{"compound": "(10-10) MgYNi2Si2 surface", "space_group": "P-3m1, trigonal", "system": "17.4 Å film", "method": "vdW-DF-cx", "remark": "doubtful: it includes the strain energy of another functional's geometry", "surface energy [J/m²]": 2.37}